Sb3AsTe3 (space group R-3m, rhombohedral)
functional: DFT (r2SCAN)
crystal density: 6.15 g/cm³
energy relative to competing phases: 26 meV/atom
cohesive energy: 2.54 eV per atom
total DOS at the Fermi energy: 0.05 per eV per atom